First-principles data

Crystal & Symmetry & Case & Functional & Remark & Result \\
\hline
monoclinic YO$_2$ (010) & C2/m & film 7.4 angstroms in thickness & LDA & - & theoretical energy gap 2.61 eV \\
orthorhombic PdRb$_2$F$_3$Br & Amm2 & - & r²SCAN & doubtful & electron effective mass m* 1.56 m0 \\
tetragonal ThOPo & P4/nmm & ultrathin sheet, 1 monolayer & HSE06+D3(BJ) & - & electron affinity 4.09 eV \\
Cu2PSe4 & I-42m & Te substituting for Se, 1 in 20 & r²SCAN & - & substitution energy 0.36 eV \\
NaAuC2 & P4/mmm & (110) surface, 13.1 Å film & r²SCAN+D3(BJ) & - & ionization potential 5.56 eV \\
Cs2PtP2 & Cmcm & neutral Cs vacancy (14-fold site), 30-atom cell & HSE06 & - & theoretical E$_{gap}$ (HOMO-LUMO) 0.000 eV \\
L12 Ni$_3$Cr & - & - & GGA-PBEsol & - & average volume per atom 10.7 Å^3/atom \\
tetragonal ordered Mg$_{0.5}$Zn$_{0.5}$O & P$\bar{4}$2$_1$m & neutral V$_{\mathrm{Zn}}$ center (site 1 of 2), 32-site supercell & LDA & - & total magnetization of the cell 2 μ_B; largest local spin magnetic moment μ$_{spin}$ 0.502 μ_B \\
hexagonal AlZnCuY$_3$Mg$_3$ & P$\bar{6}$ & La$_{\mathrm{Y}}$ center, 1 in every 9 substituted & r²SCAN+SOC & - & density of states within about 0.4 eV of the Fermi energy 0.710 states/eV per atom \\
Fe2GeSi & P4/mmm & - & r²SCAN & doubtful: the average over energy may be far from the value at the Fermi level itself, and can even change the other way & density of states within about 0.4 eV of the Fermi energy 0.369 states/eV per atom \\
La3LuO6 & Pm & neutral La vacancy (site 1 of 3), 30-atom cell & r²SCAN & - & total magnetization of the cell 1 μ_B; largest local spin magnetic moment μ$_{spin}$ 0.576 μ_B \\
monoclinic BiTeO$_4$ & Cc & neutral Bi$_{\mathrm{Te}}$ center (6-fold site), relative to the pure elements, supercell of 24 atoms & r²SCAN & doubtful & E$_{form}$ 2.60 eV \\